{"compound": "AuAg2Sn", "space_group": "P4/mmm", "system": "In substituting for Sn, 1 in 8", "method": "PBEsol", "substitution energy E_sub [eV]": -0.15}
{"compound": "BaIrIn2", "space_group": "R3m", "system": "substitutional Zn on the In site (site 2 of 2), 1 of 16 replaced", "method": "r2SCAN", "substitution energy E_sub [eV]": 0.39}
{"compound": "Sr3B2O6", "space_group": "R-3c", "system": "substitutional Ga on the B site, 1 of 8 replaced", "method": "vdW-DF3-opt1", "remark": "doubtful: it includes the strain energy of another functional's geometry", "substitution energy E_sub [eV]": 3.34}
{"compound": "V4CrMn3", "space_group": "P4/mmm", "system": "substitutional Mo on the Cr site, 1 of 4 replaced", "method": "PBEsol", "substitution energy E_sub [eV]": 0.39}
{"compound": "ordered Ge2.5Si1.5C3", "space_group": "Cm", "system": "substitutional Sb on the Ge site (site 4 of 5), 1 of 15 replaced", "method": "HSE06", "remark": "doubtful: it includes the strain energy of another functional's geometry", "substitution energy E_sub [eV]": 2.34}
{"compound": "LaPdGaAl", "space_group": "R3m", "system": "Cd substituting for Ga, 1 in 8", "method": "r2SCAN", "substitution energy E_sub [eV]": 1.01}
{"compound": "α-diplatinum silicide", "system": "substitutional Nb on the Si site, 1 of 8 replaced", "method": "MACE-MPA-0 (machine-learned potential)", "remark": "doubtful: it relaxed to a cell whose proportions differ from the given one's by over 8%", "substitution energy E_sub [eV]": 1.55}
{"compound": "NiIn6", "space_group": "P4/mmm", "system": "substitutional Pb on the In site (site 3 of 3), 1 of 24 replaced", "method": "r2SCAN", "remark": "doubtful: the cells may differ in a second way, such as a distortion that only some of them made, so their differences needn't come from the stated change", "substitution energy E_sub [eV]": 0.19}